We ran r²SCAN on Mn_Ga at the (0001) I2 stacking fault in gallium mononitride (GaN) [P6<sub>3</sub>mc, No. 186] (charge -1) (remark: not checked against measurements) and found that its dopant segregation energy at the site closest to the fault plane, taken from the side of the polar fault with the lower dopant energy, negative values meaning segregation is favored is 0.057 eV and its dopant segregation energy at the most favorable site near the fault, taken from the side of the polar fault with the lower dopant energy, negative values meaning segregation is favored is -0.001 eV. When substitutional Cr on the Al site at the [001](110) unstable stacking fault in ruthenium monoaluminide (RuAl) [Pm-3m, No. 221] is calculated with RPBE on r²SCAN geometries (remark: not checked against measurements; the reference site may not be converged; the guest's magnetic state differs between sites; the straight path's top, though a path that relaxes sideways is lower), the E<sub>seg</sub> at the site nearest the fault plane, negative for binding is 0.206 eV and the E<sub>seg</sub> at the most stable site near the fault, negative for binding is 0.001 eV. When substitutional Sc on the Si site at the (4,4) quadruple Shockley stacking fault on the (0001) plane in carborundum (SiC) [P6<sub>3</sub>mc, No. 186] (4H polytype, Zhdanov numbers counted towards the Si face, charge -1) is calculated with PBEsol on rescaled r²SCAN geometries (VASP) (remark: not checked against measurements; uncertain by about 0.01 eV from the potential step across the fault), the energy change on moving the guest from a bulk cubic site on its lower-energy side of the polar fault to the site nearest the fault plane (negative if bound) is 0.357 eV and the energy change on moving the guest from a bulk cubic site on its lower-energy side of the polar fault to the lowest-energy site near the fault (negative if bound) is 0.149 eV. We ran PBEsol on r²SCAN geometries on Sc substituting for Ru at the unstable stacking fault for 1/3[1-100] slip on (0001) in elemental ruthenium (Ru) [P6<sub>3</sub>/mmc, No. 194] (remark: not checked against measurements; the reference site may not be converged) and found that its E<sub>seg</sub> at the site nearest the fault plane, negative for binding is -0.714 eV.